Computed values

When an O atom (bonded to 2 In and 1 Zn; 3.45 Å from the defect) at an O vacancy (charge 0; the missing O was bonded to 2 In and 2 Zn; nearest metals Zn at 1.8 Å, In at 1.9 Å, Zn at 2.2 Å, In at 2.5 Å and In at 2.9 Å) in amorphous In-Ga-Zn oxide (In:Ga:Zn = 2:1:2) is calculated with LAK on r2SCAN geometries (remark: such values missed their lab check; a learned potential made the glass; it may ionize in a larger cell), the quadrupole coupling C_Q of ¹⁷O is 3.62 MHz.

When a Ga atom (neighbours O at 1.82, 1.86, 1.90 and 1.99 Å; nearest metal Ga at 2.93 Å; 1.94 Å from the defect) at an O vacancy (charge +1; the missing O was bonded to 3 Ga; nearest metals Ga at 1.8 Å, Ga at 1.9 Å, Ga at 2.9 Å, Zn at 3.7 Å and Ga at 3.7 Å) in amorphous oxide of Ga and Zn in the atomic ratio 5:1 is calculated with HSE06 on r2SCAN geometries (remark: not checked against measurements; a learned potential made the glass; this method's Ga and In couplings were 30 to 70% too small in two measured radicals; the isotropic part lacks core polarization; this form is never the stable one in HSE06), the isotropic ⁶⁹Ga hyperfine coupling is 195 MHz, the principal ⁶⁹Ga hyperfine value (smallest in size) is 182 MHz, the principal ⁶⁹Ga hyperfine value (middle in size) is 185 MHz and the principal ⁶⁹Ga hyperfine value (largest in size) is 219 MHz.

When gaseous Sn(SH)3 (name: tris(sulfanyl)tin) is calculated with ωB97M-V//ωB97X-D3(BJ), the S 3p share of the orbital emptied by vertical ionization is 48 %, the Sn 5p share of the orbital emptied by vertical ionization is 27 %, the Sn 5s share of the orbital emptied by vertical ionization is 21 % and the root-mean-square radius of the orbital emptied by vertical ionization is 2.3 Å.

When an O atom (bonded to 3 In and 1 Zn at 2.12 to 2.29 Å) in amorphous In-Ga-Zn oxide (In:Ga:Zn = 3:1:2) (defect-free, quenched sample 6) is calculated with LAK on r2SCAN geometries (remark: such values missed their lab check; a learned potential made the glass), the quadrupole coupling C_Q of ¹⁷O is 3.62 MHz.

We ran transition-state theory on HSE06-D3(BJ)//r2SCAN+rVV10 on tetrakis(ethylmethylamido)hafnium adsorbed on dried amorphous SiO$_2$ with 1.4 × 10¹⁴ free OH/cm² and strained, exposed surface Si (1.45 nm² periodic slab model) (remark: not checked against measurements; one patch of a glass that a learned potential made; the slab has a lower form) and found that its Arrhenius activation energy of molecular desorption (250 °C) is 3.53 eV, its log10 of the rate constant of molecular desorption in s⁻¹ (150 °C) is -18.0, its log10 of the rate constant of molecular desorption in s⁻¹ (250 °C) is -10.0, its log10 of the rate constant of molecular desorption in s⁻¹ (350 °C) is -4.5 and its log10 of the rate constant of molecular desorption in s⁻¹ (450 °C) is -0.6.

When an In atom (neighbours O at 2.07, 2.13, 2.14, 2.17 and 2.34 Å; nearest metal Ga at 3.28 Å; 5.01 Å from the defect) at an O vacancy (charge +1; the missing O was bonded to 1 In and 3 Zn; nearest metals Zn at 1.9 Å, Zn at 2.1 Å, In at 2.1 Å, Zn at 2.5 Å and Ga at 3.3 Å) in amorphous InGaZnO4 is calculated with HSE06 on r2SCAN geometries (remark: a learned potential made the glass; it may ionize in a larger cell; this form is never the stable one in HSE06), the net s spin on the atom (in its PAW sphere) is 0.005 electrons, the net p spin on the atom (in its PAW sphere) is 0.002 electrons and the net d spin on the atom (in its PAW sphere) is 0.000 electrons.

We ran r2SCAN+rVV10 on Mo_ad on the Se-terminated surface of free-standing monolayer MoSSe (Janus 2H) (remark: the carrier is lower when delocalised; the same atoms are lower as another defect; such values missed their lab check) and found that its transition level above valence band (0/-1) is 2.04 eV, its transition level below conduction band (0/-1) is -0.37 eV and its transition level relative to the vacuum level (0/-1) is -3.84 eV.

When the reaction [O]* + Mo(CO)6 → [O]Mo(CO)5* + CO at a full inhibitor layer of CF3COOH (bound by CF3COOH → C2OF3* + O* + ½ H2; 3.9 per nm²) on clean (110) facet of Mo (1.54 nm² periodic slab model) is calculated with r2SCAN+rVV10, the reacting Mo-O distance at the transition state is 3.87 Å and the reacting Mo-C distance at the transition state is 3.03 Å.

When O vacancy with added H near the amorphous HfO$_2$/amorphous InGa$_3$Zn$_2$O$_8$ interface (within non-crystalline InGa$_3$Zn$_2$O$_8$, 0.7 Å from interface no. 1) is calculated with HISS (remark: one site in one model; the passivant doesn't stay bonded at the defect; not checked against measurements), the binding energy (positive if bound) relative to a free H atom (Fermi level at the CBM of amorphous InGa3Zn2O8) is 2.61 eV.

We ran HSE06 on r2SCAN+rVV10 geometries on t-phase Hf$_{0.5}$Zr$_{0.5}$O$_2$ (P42/nmc) with 12.5% Ga (cation-site basis) and 3.12% compensating O vacancies (O-site basis) (film constrained in plane to the (001) net of the polar phase, biaxially strained by -2%, own lowest-energy orientation, alloy modeled by one Hf$_{14}$Zr$_{14}$Ga$_4$O$_{62}$ SQS) (remark: not checked against measurements; the tetragonal cell is distorted, and is tetragonal only on average) and found that its theoretical band gap (counting any defect levels) is 5.34 eV.

We ran RPBE on C migration by the interstitial mechanism in hcp Ru (P63/mmc) (path: the lowest for long-range travel along one line) (remark: a rival form or path lies close; the same calculation in PBEsol missed its lab check) and found that its lowest principal value of the saddle's elastic dipole less the ground state's orientation average (positive if it expands the crystal) is -9.0 eV, its middle principal value of the saddle's elastic dipole less the ground state's orientation average (positive if it expands the crystal) is 10.1 eV and its highest principal value of the saddle's elastic dipole less the ground state's orientation average (positive if it expands the crystal) is 10.1 eV.

We ran LC-ωPBE-D3(BJ)/SMD//B3LYP-D4 on the solution-phase reaction Si(CH$_3$)$_3$(OSi(OH)$_3$) + CH$_3$COOH = Si(CH$_3$)$_3$(OC(O)(CH$_3$)) + Si(OH)$_4$ (as written, in water) (undissociated solutes at 1 mol L⁻¹ in pure water, no explicit solvent molecules) (remark: checked against only a few measurements) and found that its Gibbs energy of reaction at 25 °C is 19.0 kJ/mol.

When the Zr$_{Si}$ defect in beta-silicon nitride (P6$_3$/m) is calculated with hybrid DFT (HSE06) (remark: less sure for a partly filled d or f shell; the carriers may be the host's own; a charge may not be stable; the host's gap may be too narrow), the transition level above valence band (-2/-4) is 5.43 eV and the transition level below conduction band (-2/-4) is 0.33 eV.

When polar orthorhombic (Pca21) ZrO2 ((111) film at -2% biaxial strain, single domain, axis 1 the long one and 3 along the polarization as counted from fluorite) is calculated with r2SCAN+rVV10 (remark: not checked against measurements), the elastic constant C11 is 427 GPa, the elastic constant C22 is 400 GPa, the elastic constant C33 is 370 GPa, the elastic constant C23 is 132 GPa, the elastic constant C13 is 133 GPa and the elastic constant C12 is 179 GPa.

We ran optB88-vdW//r2SCAN+rVV10 on tricarbonyl(trimethylenemethane)ruthenium adsorbed on a full inhibitor layer of 3-hexyne (bound by hexyne + H* → C6H11*; 2.8 per nm²) on Cu$_2$O(100) with 5.6 bridging OH per 100 Å² (model for the native oxide on copper) (1.43 nm² periodic slab model) (remark: not checked against measurements) and found that its molecular adsorption energy (negative if bound) is -0.66 eV.

When S trapped at a vacancy of Ru in RuAl (Pm-3m) (S next to 7 Ru and 4 Al, one Al atom moved from its own site to a site of Ru, including the vacancy's formation, S taken from S2 gas, removed Ru referred to the pure element) is calculated with DFT (r2SCAN) (remark: not checked against measurements), the solution energy (without zero-point energy) is 0.67 eV and the solution energy (with zero-point energy) is 0.70 eV.

We ran DD-RSH-CAM on the Ga$_{Si}$ defect in Si$_2$CN$_4$ (silicon carbodiimide nitride) (Aea2) (remark: this method missed its lab check) and found that its transition level above valence band (0/-1) is 1.60 eV and its transition level below conduction band (0/-1) is 5.87 eV.

We ran DFT (r2SCAN) on a pair of fluorine and oxygen interstitials in CuAl$_2$ (copper dialuminide) (I4/mcm) (θ structure, 96-site supercell, solute spacing 4.47 Å, coordination shells sharing no host atom, 2 Al around F, 4 Al around O) and found that its change in the relaxation volume on pairing is 0.2 Å³, its largest displacement of a host atom is 0.43 Å, its shortest F-Al distance is 1.78 Å and its shortest O-Al distance is 1.90 Å.

We ran r2SCAN on r2SCAN+rVV10 geometries on a free-standing (110) film of 5 cation layers cut from polar orthorhombic (Pmn21) HfO2 (indexed on a 3.4 × 5.1 × 3.8 Å cell, with 2 H2O taken up on each face per 47 Å² cell) (remark: the same calculation in r2SCAN+rVV10 missed its lab check) and found that its surface energy (mean of both faces, relative to the crystal and free H2O at 0 K) is 0.39 J/m2 and its energy change from the bare film (per H2O taken up, negative if favorable) is -1.486 eV.

When gaseous YCl2(OEt) (name: dichloro(ethoxo)yttrium) is calculated with CCSD(T)//ωB97X-D3(BJ) (remark: not checked against measurements), the vertical ionization energy is 10.58 eV, the adiabatic ionization energy is 9.75 eV, the vertical electron affinity is 0.93 eV, the adiabatic electron affinity is 1.13 eV and the anion vertical detachment energy is 1.33 eV.

When the gas-phase dissociation HfMeF2⁻ → HfF2 + CH3⁻ is calculated with ωB97M-V//ωB97X-D3(BJ) (remark: not checked against measurements; the spin-orbit correction may lower a closed shell slightly too much), the dissociation energy at 0 K is 3.79 eV.

When the N$_{i}$ defect in diamond (carbon) is calculated with DD-RSH-CAM, the distance from the N atom to its nearest neighbour, C (charge +1) is 1.25 Å, the distance from the N atom to its nearest neighbour, C (charge 0) is 1.26 Å and the distance from the N atom to its nearest neighbour, C (charge -1) is 1.27 Å.

When Sn segregated at the Σ3 (112)[1$\bar{1}$0] symmetric tilt grain boundary in fcc Rh (Rh-site substitution at the loosest site, GB area per solute 0.71 nm²) is calculated with DFT (r2SCAN) (remark: this method missed its lab check), the segregation energy from a substitutional site in bulk Rh (negative if bound) is -0.31 eV.

When interstitial Mo in amorphous SiOCN containing 11% H (q = +1 e, Fermi level in mid-gap, arithmetic mean over the global-minimum sites of the cells) is calculated with r2SCAN+rVV10 on r2SCAN geometries (remark: not checked against measurements; the glass is a bond-switching model), the solution energy (against bulk Mo) is 3.85 eV and the solution energy (against a free Mo atom) is -2.14 eV.